Calculated properties

tetragonal LaLuCu2O2Se2 (space group No. 99), (100) in-plane biaxial strain of +1% by r2SCAN -> calculated band gap 1.4 eV
monoclinic Ni3WB4 (space group No. 8) by HSE06 -> calculated band gap 0.0 eV
trigonal ordered CdS0.25Se0.25Te0.5 (space group No. 156) by HSE06 -> calculated band gap 1.0 eV
orthorhombic Cs2AuAs (space group No. 63), (001) in-plane biaxial strain of -1.5% by HSE06 -> calculated band gap 1.5 eV
cubic Ba2NiSeO6 (space group No. 225) by HSE06 (remark: not the ground state; doubtful) -> calculated band gap 2.1 eV
orthorhombic PtSiS (space group No. 29), at p = 5 GPa by r2SCAN-L -> calculated band gap 1.4 eV
tetragonal ZnO (space group No. 136), +2.4% axial strain along [001] at fixed cross-section by GLLB-SC -> calculated band gap 2.4 eV [measured: unstrained ZnO (phase not stated): band gap = 3.35 eV (bulk, listed as optical band gap)]
orthorhombic BaZrO3 (space group No. 65) by HSE06 -> calculated band gap 4.6 eV [measured: BaZrO3 (cubic perovskite, Pm-3m): band gap = 5.3 eV]
tetragonal ordered In0.5Ga0.5As0.5Sb0.5 (space group No. 99) by HISS+SOC -> calculated band gap 0.0 eV
cubic ordered Sn0.75Ge0.25Te (space group No. 221) by PBEsol -> calculated band gap 0.0 eV
tetragonal ordered Ta4Al0.5Ga0.5Ge (space group No. 89), (001) in-plane biaxial strain of -2.4% by HSE06 -> calculated band gap 0.0 eV
CaTi2Ir2 (space group I4/mmm), at 2.5 GPa by optB88-vdW -> calculated band gap 0.0 eV